First-principles data

- cubic BaSbO3 (space group Fm-3m): the Bethe-Salpeter equation (on r2SCAN's bands) binding energy of the lowest singlet exciton by the Bethe-Salpeter equation 0.209 eV, best-polarised oscillator strength of the first bright exciton 4.9 per nm³, total oscillator strength of the first bright exciton 4.93 per nm³, separation of the lowest singlet from the first that isn't dark 0.000 meV, separation of the first bright exciton from the lowest singlet 0.000 meV
- monoclinic MgTa4O11 (space group C2): DFT (r2SCAN) shear modulus 86 GPa, Young's modulus 217 GPa